DFT results

r²SCAN run on amorphous InGaZnO_x (In/Ga/Zn molar ratio 3/2/1), Ga atom (bonded to 4 O; 3.01 Å from the defect) at an O vacancy with one H 2.4 Å away (charge -1; as H on metal; the missing O was bonded to 1 In, 1 Ga and 2 Zn; the metals nearest to the vacant site are In at 1.7 Å, In at 1.9 Å, Ga at 2.5 Å, In at 2.5 Å and In at 3.4 Å) (remark: such values missed their lab check; a learned potential made the glass; it may ionize in a larger cell; metals trap two of the electrons, and in HSE06 such forms are almost never as stable as charge +1) finished: gallium-71 quadrupolar coupling C_Q = 14.9 MHz, EFG asymmetry parameter η = 0.30
r²SCAN run on Ga2O3 in the amorphous phase, Ga atom (neighbours O at 1.82, 1.84 and 1.87 Å; H at 1.53 Å; nearest metal Ga at 3.05 Å; 1.53 Å from the defect) at an O vacancy holding one H (charge -1; as H on metal; the missing O was bonded to 3 Ga; nearest metals Ga at 1.9 Å, Ga at 1.9 Å, Ga at 2.0 Å, Ga at 2.6 Å and Ga at 3.2 Å) (remark: such values missed their lab check; a learned potential made the glass; metals trap two of the electrons) finished: gallium-71 quadrupolar coupling C_Q = -23.6 MHz, EFG asymmetry parameter η = 0.49
LAK on r²SCAN geometries run on a-Ga-Zn-O (cation ratio Ga:Zn = 2:1), Ga atom (bonded to 5 O; 2.75 Å from the defect) at interstitial H (charge -1; as H on metal; nearest metals Ga at 1.5 Å, Ga at 2.6 Å, Ga at 2.8 Å, Ga at 3.1 Å and Zn at 3.1 Å) (remark: such values missed their lab check; a learned potential made the glass; usually not the lowest form at this charge; includes a lasting rearrangement of the glass) finished: gallium-71 quadrupolar coupling C_Q = 15.0 MHz
LAK on r²SCAN geometries run on amorphous InGaZnO_x (In/Ga/Zn molar ratio 2/3/1), Ga atom (bonded to 5 O; 2.85 Å from the defect) at interstitial H (charge -1; as a hydroxyl; nearest metals Ga at 2.5 Å, In at 2.7 Å, Ga at 2.9 Å, In at 2.9 Å and Ga at 3.1 Å) (remark: such values missed their lab check; a learned potential made the glass; metals trap two of the electrons, and in HSE06 such forms are almost never as stable as charge +1) finished: gallium-71 quadrupolar coupling C_Q = -26.2 MHz
r²SCAN run on a-Ga-Zn-O (cation ratio Ga:Zn = 5:1), Ga atom (bonded to 4 O at 1.78 to 1.90 Å), defect-free, quenched sample 5 (remark: such values missed their lab check; a learned potential made the glass) finished: gallium-71 quadrupolar coupling C_Q = -15.5 MHz, EFG asymmetry parameter η = 0.42
LAK on r²SCAN geometries run on a-In-Ga-O (cation ratio In:Ga = 1:1), Ga atom (with a share of the trapped electrons; neighbours O at 1.90, 1.93 and 1.93 Å; nearest metal Ga at 2.66 Å; 1.64 Å from the defect) at an O vacancy (charge 0; the missing O was bonded to 3 Ga; nearest metals Ga at 1.5 Å, Ga at 1.6 Å, Ga at 2.4 Å, In at 3.4 Å and Ga at 3.4 Å) (remark: such values missed their lab check; a learned potential made the glass) finished: gallium-71 quadrupolar coupling C_Q = -17.8 MHz, EFG asymmetry parameter η = 0.51
HSE06 on r²SCAN geometries run on a-In-Ga-O (cation ratio In:Ga = 1:5), Ga atom (bonded to 6 O at 1.94 to 2.15 Å), defect-free, quenched sample 7 (remark: such values missed their lab check; a learned potential made the glass) finished: gallium-71 quadrupolar coupling C_Q = 10.9 MHz
HSE06 on r²SCAN geometries run on amorphous In-Ga-Zn oxide (In:Ga:Zn = 1:4:1), Ga atom (bonded to 4 O; 2.61 Å from the defect) at an O vacancy (charge +2; the missing O was bonded to 2 Ga and 1 Zn; nearest metals Zn at 2.0 Å, Ga at 2.3 Å, Ga at 2.6 Å, In at 3.0 Å and Ga at 3.7 Å) (remark: such values missed their lab check; a learned potential made the glass; includes a lasting rearrangement of the glass) finished: gallium-71 quadrupolar coupling C_Q = 24.4 MHz
r²SCAN run on a-In-Ga-O (cation ratio In:Ga = 1:2), Ga atom (bonded to 4 O; 2.98 Å from the defect) at interstitial H (charge -1; as H on metal; nearest metals In at 1.7 Å, In at 2.3 Å, Ga at 3.0 Å, In at 3.1 Å and Ga at 3.1 Å) (remark: such values missed their lab check; a learned potential made the glass; usually not the lowest form at this charge) finished: gallium-71 quadrupolar coupling C_Q = -23.1 MHz, EFG asymmetry parameter η = 0.35
HSE06 on r²SCAN geometries run on a-Ga-Zn-O (cation ratio Ga:Zn = 1:1), Ga atom (bonded to 4 O at 1.81 to 1.87 Å), defect-free, quenched sample 5 (remark: such values missed their lab check; a learned potential made the glass) finished: gallium-71 quadrupolar coupling C_Q = 16.3 MHz
LAK on r²SCAN geometries run on a-Ga-Zn-O (cation ratio Ga:Zn = 1:2), Ga atom (bonded to 4 O; 3.74 Å from the defect) at an O vacancy (charge 0; the missing O was bonded to 1 Ga and 3 Zn; nearest metals Ga at 1.4 Å, Zn at 2.0 Å, Zn at 2.4 Å, Zn at 2.5 Å and Ga at 3.4 Å) (remark: such values missed their lab check; a learned potential made the glass; includes a lasting rearrangement of the glass) finished: gallium-71 quadrupolar coupling C_Q = 16.1 MHz
HSE06 on r²SCAN geometries run on amorphous In-Ga-Zn oxide (In:Ga:Zn = 4:1:1), Ga atom (bonded to 4 O; 3.81 Å from the defect) at interstitial H (charge -1; as a hydroxyl; nearest metals Zn at 2.4 Å, In at 2.7 Å, In at 3.1 Å, Ga at 3.1 Å and Ga at 3.2 Å) (remark: such values missed their lab check; a learned potential made the glass; it may ionize in a larger cell; metals trap two of the electrons, and in HSE06 such forms are almost never as stable as charge +1; includes a lasting rearrangement of the glass) finished: gallium-71 quadrupolar coupling C_Q = 18.3 MHz
r²SCAN run on amorphous InGaZnO_x (In/Ga/Zn molar ratio 1/1/2), Ga atom (bonded to 4 O; to 5 O without the defect; 2.43 Å from the defect) at an O vacancy holding two H (charge +2; as one H on metal and a hydroxyl; the missing O was bonded to 1 In, 1 Ga and 2 Zn; nearest metals Zn at 2.0 Å, Zn at 2.0 Å, In at 2.2 Å, Ga at 2.4 Å and Zn at 3.4 Å) (remark: such values missed their lab check; a learned potential made the glass) finished: gallium-71 quadrupolar coupling C_Q = -17.0 MHz, EFG asymmetry parameter η = 0.13
HSE06 on r²SCAN geometries run on amorphous In-Ga-Zn oxide (In:Ga:Zn = 1:3:2), Ga atom (bonded to 5 O; 3.22 Å from the defect) at an O vacancy (charge 0; the missing O was bonded to 1 Ga and 3 Zn; nearest metals Zn at 1.2 Å, Ga at 1.4 Å, Zn at 3.0 Å, Zn at 3.2 Å and Ga at 3.2 Å) (remark: such values missed their lab check; a learned potential made the glass; includes a lasting rearrangement of the glass) finished: gallium-71 quadrupolar coupling C_Q = -16.5 MHz
LAK on r²SCAN geometries run on amorphous InGaZnO_x (In/Ga/Zn molar ratio 2/1/3), Ga atom (with a share of the trapped electrons; neighbours O at 1.88, 1.93 and 1.96 Å; nearest metal Zn at 2.65 Å; 1.74 Å from the defect) at an O vacancy holding one H (charge -1; as H on metal; the missing O was bonded to 1 In, 1 Ga and 1 Zn; nearest metals Zn at 1.7 Å, Ga at 1.7 Å, In at 2.3 Å, In at 2.8 Å and Zn at 3.2 Å) (remark: such values missed their lab check; a learned potential made the glass; it may ionize in a larger cell; metals trap two of the electrons, and in HSE06 such forms are almost never as stable as charge +1) finished: gallium-71 quadrupolar coupling C_Q = -22.6 MHz, EFG asymmetry parameter η = 0.55